DFT results

[LDA] Ba2TeSeS2 (Pm) (remark: doubtful: it includes the strain energy of another functional's geometry): ΔE_mix vs. Cmcm BaSeS and Cmcm BaTeS = 2.910 meV per atom